## NaNbS2 (P63/mmc), Li substituting for Na, 1 in 8
r2SCAN meta-GGA results
substitution energy: -0.12 eV

## AlBN2 (P3m1), Fe substituting for Al, under -1.6% of biaxial strain in the (0001) plane, 1 in 9
DFT (PBEsol) results
substitution energy: 3.90 eV

## AgYCs₂Cl₆ (Fm3̄m), Zn substitutional on Ag (Zn_{Ag}), substituted fraction x = 1/4
PET-OMAD-S (machine-learned potential) results
substitution energy: 0.07 eV

## Ta₅ZrC₆ (P3̄m1), S substitutional on C (S_{C}) (site 1 of 3), substituted fraction x = 1/24
PET-OMAD-S (machine-learned potential) results
substitution energy: 0.90 eV

## Ge₄Si (R3̄m), P substitutional on Si (P_{Si}), substituted fraction x = 1/14
r2SCAN+rVV10 results
remark: doubtful: it includes the strain energy of another functional's geometry
substitution energy: 0.62 eV

## GeSi₂N₄ (Pm), Sn substitutional on Si (Sn_{Si}) (site 4 of 4), substituted fraction x = 1/8
DFT (PBEsol) results
remark: doubtful: it includes the strain energy of another functional's geometry
substitution energy: 3.68 eV

## TiSi₂ (C2/c), Al substitutional on Si (Al_{Si}) (12-fold site), substituted fraction x = 1/20
SevenNet-0 (machine-learned potential) results
substitution energy: 0.33 eV

## HgS (P6₃mc), Ga substitutional on Hg (Ga_{Hg}) (site 2 of 3), substituted fraction x = 1/18
DFT (PBE) results
substitution energy: -0.94 eV